trigonal ordered In₀.₅Al₀.₅P₀.₅As₀.₅ (space group P3m1) / PBE / V/N: 24.9 A^3/atom
Ga2B2N3Sb (space group Amm2) / PET-OMAD-S (machine-learned potential) / lowest zone-centre optic mode frequency (negative when imaginary): -35.14 1/cm